We ran r2SCAN meta-GGA on an H atom (neighbours Ga at 1.56 Å (which has 3 O); nearest O at 2.71 and 2.83 Å) at interstitial H (charge -1; as H on metal; nearest metals Ga at 1.6 Å, Ga at 3.3 Å, Zn at 3.5 Å, Zn at 3.5 Å and Ga at 3.6 Å) in InGaZnO4 (amorphous, low density, 4.75 g/cm³) (remark: such values missed their lab check, which had only other elements; a learned potential made the glass; usually not the lowest form at this charge; includes a lasting rearrangement of the glass) and found that its ²H quadrupolar coupling constant (C_Q) is 0.075 MHz and its quadrupole asymmetry parameter η is 0.03.

We ran r2SCAN+rVV10//rev-vdW-DF2 on BF3 adsorbed on Ru(0001) (remark: the same calculation in rev-vdW-DF2 missed its lab check) and found that its chemisorption or physisorption energy (negative if bound) is -0.32 eV and its ΔE_f (vs. HF(g), BH3(g), H2(g)) is -4.61 eV.

When the gas-phase ion-pair formation e⁻ + SnCp2 → SnCp⁺ + Cp⁻ + e⁻ is calculated with r2SCAN-D4//ωB97X-D3(BJ) (remark: not checked against measurements), the thermochemical threshold at 0 K is 6.13 eV.

When interstitial Cu in 2H-WS2 (P63/mmc) (in the growth that favours it most, with chemical potentials relative to the elements of 0 eV for Cu) is calculated with r2SCAN+rVV10 with HSE06 band edges (remark: a lower state may be missing; not checked against measurements), the formation energy at the VBM for charge state +1 is 0.47 eV, the formation energy at the VBM for charge state -1 is 3.91 eV and the formation energy for E_F in the middle of the band gap is 1.26 eV.

We ran HSE06 on r2SCAN geometries on an O atom (bonded to 1 In, 1 Ga and 1 Zn; to 2 In, 1 Ga and 1 Zn without the defect; 2.85 Å from the defect) at an O vacancy (charge +2; the missing O was bonded to 3 In; nearest metals In at 2.1 Å, In at 2.4 Å, In at 2.5 Å, Ga at 3.1 Å and Zn at 3.5 Å) in non-crystalline In–Ga–Zn oxide with [In]:[Ga]:[Zn] = 5:1:3 (remark: such values missed their lab check; a learned potential made the glass) and found that its nuclear quadrupole coupling constant C_Q of ¹⁷O is 5.01 MHz.

When Ru4LaB4 (P4_2/n) (after r2SCAN structural relaxation) is calculated with r2SCAN meta-GGA, the ballistic-limit conductance per cross-sectional area, current crossing the (001) plane is 0.485 ×10¹⁵ S/m², the ballistic-limit conductance per cross-sectional area, current crossing the (100) plane is 0.370 ×10¹⁵ S/m², the ballistic-limit conductance per cross-sectional area, current crossing the (110) plane is 0.378 ×10¹⁵ S/m², the ballistic-limit conductance per cross-sectional area, current crossing the (101) plane is 0.465 ×10¹⁵ S/m² and the ballistic-limit conductance per cross-sectional area, current crossing the (111) plane is 0.449 ×10¹⁵ S/m².

We ran PBEsol + Landauer transport on the Cl-doped Σ3 (110) twist grain boundary of bcc Mo (substitutional solute on the Mo site, 1.19 atoms nm⁻²) (remark: the same calculation in r2SCAN missed its lab check on pure metals' clean boundaries; may not be converged) and found that its RA_doped − RA_clean is 0.186 fΩ m², its Sharvin-corrected specific resistance is 0.927 fΩ m², its ⟨R⟩, average electron reflection probability is 52.6 % and its specific Landauer conductance (per unit area) is 0.5674 ×10¹⁵ S/m².

When an isolated neutral Be–Pb atom pair (interaction energy as a fraction of the bare internuclear repulsion, lowest state identified) is calculated with scalar-relativistic r2SCAN (remark: not checked against measurements), the screening function at an interatomic distance of 0.15 Å is 0.299, the screening function at an interatomic distance of 0.2 Å is 0.222, the screening function at an interatomic distance of 0.25 Å is 0.173, the screening function at an interatomic distance of 0.3 Å is 0.137, the screening function at an interatomic distance of 0.35 Å is 0.110 and the screening function at an interatomic distance of 0.4 Å is 0.0884.

When a Cl atom (bonded to 3 W of the surface) of reacted AlMe2Cl (split into C2H6Al (on W) and Cl (on W)) on bare (110)-oriented tungsten surface (0.88 nm⁻² coverage) is calculated with r2SCAN+rVV10 (remark: other products may be lower), the d_min(Cl_ads–W_surf) is 2.50 Å, the length of the longest bond from chlorine to surface tungsten is 2.57 Å and the vertical distance above the highest heavy atom of the adsorbate-free surface is 1.9 Å.

We ran HSE06 + Boltzmann transport with a constant relaxation time on Ga2Ta3 (P4/mbm) (after r2SCAN structural relaxation) (remark: the same calculation in r2SCAN missed its lab check on Hall coefficients for a constant mean free path; so anisotropic that a polycrystal's value can lie far from the mean) and found that its 295 K ordinary Hall coeff. (low field, B along a, − for electrons, + for holes) is 3.49 ×10⁻¹⁰ m³/C, its ordinary Hall resistivity per unit field ρ_H/B at 295 K for weak B along c (negative for electron-like conduction) is 1.01 ×10⁻¹⁰ m³/C and its 295 K ordinary Hall coeff. (low field, avg. over directions, − for electrons, + for holes) is 2.66 ×10⁻¹⁰ m³/C.

We ran GGA-PBEsol on aluminum and tantalum co-doped tetragonal-phase Hf0.5Zr0.5O2 (P42/nmc), at 6.25% and 6.25% of cation sites, respectively (polar-phase (001) in-plane lattice, ε_∥ = +2%, this phase in its lowest-energy epitaxial orientation, single quasirandom Hf14Zr14Al2Ta2O64 supercell) (remark: not checked against measurements; the tetragonal cell is distorted, and is tetragonal only on average) and found that its calculated E_gap (counting any defect levels) is 3.9 eV.

We ran ωB97X-D3(BJ) on gaseous GaMe⁺ (doublet, cation of: methylgallium) and found that its Hirshfeld partial charge on gallium is 0.81 e, its net Hirshfeld charge on the Me ligand is 0.19 e, its Hirshfeld ρ_s(Ga) is 0.53 and its Hirshfeld-partitioned spin population of the methyl fragment is 0.47.